{"formula": "pristine copper (111) substrate", "case": "surface Cu atom (bonded to 9 Cu, and to C of the adsorbate; 0.1 Å above the adsorbate-free surface's top heavy atom; one of 2 alike) beside reacted MgCp2 (split into C5H5Mg (on Cu) and C5H5 (on Cu)), adsorbate coverage of 1.14 per nm²", "xc": "r²SCAN ΔSCF on r²SCAN+rVV10 geometries", "remark": "its lab check passed, but had no case like this; other products may be lower", "binding energy of the Cu 2p3/2 photoemission line (zero at the Fermi level, calibrated using one measured line) [eV]": 932.75, "Cu 2p3/2 binding energy shift relative to the substrate peak [eV]": -0.05, "Cu 2p3/2 BE shift from the substrate line (initial-state part only) [eV]": -0.11, "relaxation contribution to the Cu 2p3/2 chemical shift with respect to the substrate peak [eV]": 0.06}